formula & space group & method & polycrystalline Poisson's ratio ν (Hill average) & polycrystalline longitudinal elastic wave velocity v$_{l}$ [km/s] & transverse elastic wave velocity in the polycrystal [km/s] & Debye temperature (elastic) [K] & experiment \\
\hline
Pb & Fm-3m & DFT (LDA) & 0.387 & 2.419 & 1.039 & 113.9 & Poisson's ratio = 0.441 (291 K), longitudinal speed of sound = 1960 m/s (bulk material), transverse speed of sound = 0.69 km/s (298 K), Debye temperature = 105 K (fcc) \\